Crystal & Space group & System & Functional & Remark & Result & experiment \\
\hline
Pt$_2$Zr$_2$TiHfSi$_6$ & No. 8 & with the lattice vectors of HfTiZr$_2$Ni$_2$Si$_6$ & r2SCAN-L & - & electronic DOS in a window of about ±0.4 eV centered on the Fermi energy 0.574 states/eV per atom & - \\
intermetallic Pd$_2$Pt$_7$AuAg & No. 8 & ε$_{biax}$ = +1% in the (010) plane, all other strains zero & r2SCAN meta-GGA & - & electronic DOS in a window of about ±0.4 eV centered on the Fermi energy 1.252 states/eV per atom; strain energy 4.296 meV/atom; mean in-plane normal stress in the tension-positive convention 4.219 GPa & - \\
intermetallic Ni$_5$Ag$_3$In$_4$ & No. 156 & +3% [11$\bar{2}$0] uniaxial strain & r2SCAN meta-GGA & - & electronic DOS in a window of about ±0.4 eV centered on the Fermi energy 0.583 states/eV per atom; uniaxial normal stress (compression negative) 1.148 GPa & - \\
tin vanadium molybdenum sulfide Sn$_2$VMo$_2$S$_{10}$ & No. 164 & - & optB86b-vdW & - & electronic DOS in a window of about ±0.4 eV centered on the Fermi energy 0.444 states/eV per atom; spin polarization near the Fermi level 30.38 %; largest on-site spin moment 1.162 μB & - \\
NpSn3 & Pm-3m & +4.5% biaxial strain in the (001) plane & HISS & - & electronic DOS in a window of about ±0.4 eV centered on the Fermi energy 0.478 states/eV per atom; largest on-site spin moment 3.932 μB & unstrained NpSn3 (AuCu3 type, Pm-3m): ordered moment = 0.29 μB (for Np, from Mössbauer effect, not neutrons) \\
Bi$_2$CuFeAg$_2$O$_8$ & No. 81 & - & r2SCAN meta-GGA & - & electronic DOS in a window of about ±0.4 eV centered on the Fermi energy 0.302 states/eV per atom; spin polarization near the Fermi level 18.51 %; largest on-site spin moment 2.973 μB & - \\
magnesium gold arsenide MgAu$_4$As$_2$ & No. 136 & with the lattice vectors of MgAu$_4$P$_2$ & PBEsol+D3 & - & electronic DOS in a window of about ±0.4 eV centered on the Fermi energy 0.194 states/eV per atom & - \\
intermetallic NiPtAg$_4$Cu$_{10}$ & No. 6 & - & HSE06 hybrid DFT & - & electronic DOS in a window of about ±0.4 eV centered on the Fermi energy 0.264 states/eV per atom & - \\
Pt5Cu2Al7 & Cmmm & - & DFT (PBEsol) & - & electronic DOS in a window of about ±0.4 eV centered on the Fermi energy 0.243 states/eV per atom & - \\
molybdenum platinum sulfide MoPt$_3$S$_8$ & No. 12 & - & rev-vdW-DF2 & - & electronic DOS in a window of about ±0.4 eV centered on the Fermi energy 0.337 states/eV per atom & - \\
UMn4Al8 & I4/mmm & - & r2SCAN+SOC & doubtful & electronic DOS in a window of about ±0.4 eV centered on the Fermi energy 0.609 states/eV per atom; largest on-site spin moment 2.690 μB; largest absolute orbital contribution to an atom's magnetic moment 1.137 μB & - \\
Al$_2$CuCoRu$_2$Ti$_2$ & No. 115 & P$\bar{4}$m2-ordered, unlike-pair fraction 100% & SOGGA & - & electronic DOS in a window of about ±0.4 eV centered on the Fermi energy 0.563 states/eV per atom & - \\